First-principles data

K2NaInAs2 (space group Ibam, No. 72)
functional: HSEsol
computed Eg^dir: 1.35 eV
calculated density: 3.54 g/cc
energy relative to competing phases: 6 meV per atom
expt.: K2NaInAs2 (orthorhombic): density 3.461 g/cm³ (calculated from X-ray cell)